Formula & Space group & Case & Functional & Result \\
\hline
CoSn & P6/mmm & - & PBE & net moment 0.00 μB per atom \\
LiSi$_{2}$N$_{3}$ & No. 36 & - & PBE & density 2.94 g/cm³; cohesive energy 5.55 eV/atom \\
TiMn2Fe4Ga6 & Immm & - & r2SCAN & energy of formation -0.21 eV per atom \\
Sn$_{7}$Au$_{4}$Rh$_{3}$Hf$_{6}$ & No. 5 & - & r2SCAN & net moment 0.00 μB per atom \\
NaV2F6 & P42/mnm & - & r2SCAN+U & largest atomic moment 2.11 μB; magnetisation 0.52 T; lead of parallel spins over the best other order 11 meV per magnetic atom \\
BiYSr$_{2}$O$_{6}$ & No. 225 & - & PBE & volume 15.7 Å³ per atom \\
cubic caesium tin bromide & - & - & r2SCAN & density 4.13 g/cm³; cohesive energy 2.94 eV/atom \\
ScLiK$_{2}$F$_{6}$ & No. 225 & - & PBE & energy of formation -3.34 eV per atom \\
AgIn2PSe2 & I-4m2 & - & r2SCAN & volume 27.3 Å³ per atom \\
elpasolite ScNaK$_{2}$F$_{6}$ & - & - & r2SCAN0 & calculated least direct gap 10.55 eV; density 2.91 g/cm³; energy above competing phases -26 meV/atom \\
Cs$_{3}$SbO$_{4}$ & No. 217 & - & r2SCAN & volume 25.8 Å³ per atom \\
VFe$_{2}$NaS$_{4}$ & No. 8 & transition: Néel & r2SCAN+rVV10 fit to orders & Curie-Weiss temperature by the fit to orders -292 K; magnon bandwidth by the fit to orders 64 meV; magnon speed by the fit to orders 18.7 km/s \\
SnCdTl$_{2}$Te$_{4}$ & No. 121 & temperature: 300, doping: 20 & r2SCAN with spin-orbit coupling & conductivity mass with 10²⁰ electrons per cm³ at 300 K 0.28 mₑ; peak power factor with electrons at 300 K for 10 fs 10.5 μW/(cm K²); peak power factor with electrons at 300 K for 10 fs along the best axis 11.1 μW/(cm K²); conductivity mass with 10²⁰ holes per cm³ at 300 K 0.53 mₑ; peak power factor with holes at 300 K for 10 fs 3.3 μW/(cm K²); peak power factor with holes at 300 K for 10 fs along the best axis 4.3 μW/(cm K²) \\
GdGaF6 & R-3 & - & r2SCAN & volume 15.2 Å³ per atom \\
half-Heusler MgLiSb & No. 216 & - & HSEsol & calculated band gap 1.60 eV \\
In$_{4}$Zn$_{2}$Rh$_{9}$Ba$_{3}$ & No. 65 & - & r2SCAN & volume 20.2 Å³ per atom \\